First-principles data

Calculations on monoclinic RuNi4Si10 (space group No. 12) with PBEsol+DMFT yield a largest lasting moment of a d shell in the paramagnet of 0.023 μB and a largest instantaneous moment of a d shell of 1.339 μB.

With PBEsol+DMFT, we obtain for tetragonal NiIn6 (space group No. 123) a largest lasting moment of a d shell in the paramagnet of 0.051 μB and a largest instantaneous moment of a d shell of 0.947 μB.

Calculations on tetragonal Hf4NbC4 (space group No. 87) with PBEsol+DMFT yield a largest lasting moment of a d shell in the paramagnet of 0.172 μB and a largest instantaneous moment of a d shell of 1.693 μB.

Calculations on a Sn-on-Cr substitution (SnCr) (site 1 of 2) in rhombohedral MnCr2GeTe6 (space group No. 146) (site fraction 1/6) with PBEsol+DMFT yield a largest lasting moment of a d shell in the paramagnet of 3.330 μB and a largest instantaneous moment of a d shell of 3.563 μB.

With PBEsol+DMFT, we obtain for the orthorhombic CoIn2 (010) surface (space group No. 70) (thickness t = 4.7 Å) a largest lasting moment of a d shell in the paramagnet of 0.527 μB, a largest instantaneous moment of a d shell of 1.473 μB and a mass enhancement of the quasiparticles of 1.745.

Calculations on orthorhombic ScNiLiAl (space group No. 44) with PBEsol+DMFT yield a largest lasting moment of a d shell in the paramagnet of 0.092 μB, a largest instantaneous moment of a d shell of 1.012 μB and a mass enhancement of the quasiparticles of 1.102.

Calculations on trigonal Nb2Pt2S7Br (space group No. 156) (middle pair) with PBEsol+DMFT yield a largest lasting moment of a d shell in the paramagnet of 0.201 μB and a largest instantaneous moment of a d shell of 1.680 μB.

Calculations on an Y-on-Sc substitution (YSc) in cubic Sc2Mn2O7 (space group No. 227) (site fraction 1/8) with PBEsol+DMFT yield a largest lasting moment of a d shell in the paramagnet of 2.971 μB and a largest instantaneous moment of a d shell of 3.175 μB.

With PBEsol+DMFT, we obtain for a neutral O vacancy (site 2 of 3) in LiBa5Nb4O15 (space group R-3m) (25-atom cell) a largest lasting moment of a d shell in the paramagnet of 0.268 μB and a largest instantaneous moment of a d shell of 1.466 μB.

Calculations on hexagonal cobalt metal (Co) (space group No. 191) with PBEsol+DMFT yield a largest lasting moment of a d shell in the paramagnet of 0.813 μB, a largest instantaneous moment of a d shell of 1.619 μB and a mass enhancement of the quasiparticles of 2.326.

Calculations on hexagonal Mn6Ga5 (space group No. 194) with PBEsol+DMFT yield a largest lasting moment of a d shell in the paramagnet of 3.020 μB and a largest instantaneous moment of a d shell of 3.318 μB.

With PBEsol+DMFT, we obtain for the monoclinic Co3PtPd2 (100) surface (space group No. 12) (thickness t = 5.5 Å) a largest lasting moment of a d shell in the paramagnet of 1.905 μB and a largest instantaneous moment of a d shell of 1.992 μB.

With PBEsol+DMFT, we obtain for cubic Rb2NaCrF6 (space group No. 225) a largest lasting moment of a d shell in the paramagnet of 2.930 μB and a largest instantaneous moment of a d shell of 3.013 μB.

With PBEsol+DMFT, we obtain for tetragonal RuPt4Pd (space group No. 123) a largest lasting moment of a d shell in the paramagnet of 0.218 μB, a largest instantaneous moment of a d shell of 1.610 μB and a mass enhancement of the quasiparticles of 1.080.

With PBEsol+DMFT, we obtain for a neutral W-on-Mn antisite (W_Mn) in cubic VWMoMn (space group No. 216) (simulation box of 32 atoms) a largest lasting moment of a d shell in the paramagnet of 0.250 μB and a largest instantaneous moment of a d shell of 1.990 μB.

With PBEsol+DMFT, we obtain for Te substituting for S (site 5 of 9) in Nb2S9 (space group P-1) (5.56% Te) a largest lasting moment of a d shell in the paramagnet of 0.043 μB and a largest instantaneous moment of a d shell of 1.643 μB.

With PBEsol+DMFT, we obtain for a Hg-on-Ga substitution (HgGa) in tetragonal Fe5Ga2Si (space group No. 139) (25% Hg doping) a largest lasting moment of a d shell in the paramagnet of 2.167 μB and a largest instantaneous moment of a d shell of 2.496 μB.

With PBEsol+DMFT, we obtain for hexagonal Fe6SiSnGe (space group No. 174) a largest lasting moment of a d shell in the paramagnet of 1.827 μB, a largest instantaneous moment of a d shell of 2.294 μB and a mass enhancement of the quasiparticles of 3.939.

Calculations on a vanadium-on-Mo substitution (next to 1 Mo, 3 Ta and 4 W) in trigonal Ta2W3Mo4 (space group No. 164) (site fraction 1/16) with PBEsol+DMFT yield a largest lasting moment of a d shell in the paramagnet of 0.120 μB and a largest instantaneous moment of a d shell of 1.804 μB.

Calculations on rhombohedral chromium disulfide (CrS2) (space group No. 160) with PBEsol+DMFT yield a largest lasting moment of a d shell in the paramagnet of 0.000 μB and a largest instantaneous moment of a d shell of 1.916 μB.

Calculations on a neutral Pd-on-Zn antisite (PdZn) (next to 2 Fe, 8 Pd and 2 Zn) in monoclinic FePd6Zn5 (space group No. 12) (simulation box of 24 atoms) with PBEsol+DMFT yield a largest lasting moment of a d shell in the paramagnet of 2.768 μB and a largest instantaneous moment of a d shell of 2.872 μB.

Calculations on the (0001) surface of RhNi3 (space group P63/mmc) (6.1 Å film) with PBEsol+DMFT yield a largest lasting moment of a d shell in the paramagnet of 0.474 μB, a largest instantaneous moment of a d shell of 1.237 μB and a mass enhancement of the quasiparticles of 2.272.

Calculations on a (110)-oriented slab of NaBa2RuO6 (~12 Å thick, outermost O replaced by C) with PBEsol+DMFT yield a largest lasting moment of a d shell in the paramagnet of 1.820 μB and a largest instantaneous moment of a d shell of 2.287 μB.

With PBEsol+DMFT, we obtain for a neutral vacancy on the Te sublattice (v_Te) (site 5 of 10) in triclinic HfVPd3Te10 (space group No. 1) (simulation box of 30 atoms) a largest lasting moment of a d shell in the paramagnet of 1.010 μB and a largest instantaneous moment of a d shell of 2.114 μB.